DFT results

When a Pbcn GeO2 (100) slab model (α-PbO2 prototype, 6 cation layers, no substrate) (indexed on a 4.3 × 5.3 × 4.8 Å cell, with 3 H2O taken up on each face per 25 Å² cell) is calculated with one-shot HSE06 on r2SCAN+rVV10 orbitals and geometries (remark: not checked against measurements; some molecules are loosely bound and turn easily; sensitive to the arrangement of H), the ionisation energy minus that of the adsorbate-free film (taken from the bulk valence band edge, mean of both sides) is -1.96 eV. When a slab model of the tetragonal Hf0.5Zr0.5O2 (110) surface (P42/nmc, free-standing, 6 cation layers) (indexed on a 3.6 × 3.6 × 5.2 Å cell, Hf and Zr in alternate planes, with 2 H2O taken up on each face per 26 Å² cell) is calculated with r2SCAN+rVV10 (remark: not checked against measurements; the bare film is only metastable; it may have no barrier to the lower form; sensitive to the arrangement of H; only metastable), the ionisation energy minus that of the adsorbate-free film (taken from the bulk valence band edge, mean of both sides) is -2.12 eV. When an isolated slab with 3 metal-atom layers built from bulk ferroelectric Pca21 ZrO2 in the (001) orientation (polar axis c, with 1 × (OH⁻ added on the positive face and H⁺ added on the negative face) per 27 Å² cell) is calculated with one-shot HSE06 on r2SCAN+rVV10 orbitals and geometries (remark: not checked against measurements; the bare film is only metastable; sensitive to the arrangement of H), the ionisation energy minus that of the adsorbate-free film (taken from the bulk valence band edge, mean of both sides) is -0.40 eV. We ran r2SCAN+rVV10 on a free-standing (101) film of 5 cation layers cut from tetragonal (P42/nmc) HfO2 (indexed on a 3.6 × 3.6 × 5.2 Å cell, with 4 × (O replaced by NH) on each face per 45 Å² cell) (remark: not checked against measurements; the bare film is only metastable; it may have no barrier to the lower form; sensitive to the arrangement of H; only metastable) and found that its ionisation energy minus that of the adsorbate-free film (taken from the bulk valence band edge, mean of both sides) is -1.64 eV. We ran one-shot HSE06 on r2SCAN+rVV10 orbitals and geometries on a free-standing (110) film of 4 cation layers cut from rutile (P42/mnm) SnO2 (2×1 cell, with 2 HF taken up on each face per 43 Å² cell) (remark: not checked against measurements; sensitive to the arrangement of H) and found that its ionisation energy minus that of the adsorbate-free film (taken from the bulk valence band edge, mean of both sides) is 0.21 eV. When an isolated slab of 6 cation layers cleaved from bulk Fm-3m fluorite CeO2 parallel to (100) (with 1 HCl taken up on each face per 29 Å² cell) is calculated with one-shot HSE06 on r2SCAN+rVV10 orbitals and geometries (remark: not checked against measurements; sensitive to the arrangement of H), the ionisation energy minus that of the adsorbate-free film (taken from the bulk valence band edge, mean of both sides) is 0.64 eV. When a substrate-free film with 6 layers of cations cut parallel to (001) from a theta-phase Al2O3 crystal (C2/m) (indexed on a 11.8 × 2.9 × 5.6 Å cell, 2×1 cell, with 2 HF taken up on each face per 34 Å² cell) is calculated with r2SCAN+rVV10 (remark: not checked against measurements; sensitive to the arrangement of H), the ionisation energy minus that of the adsorbate-free film (taken from the bulk valence band edge, mean of both sides) is -1.91 eV.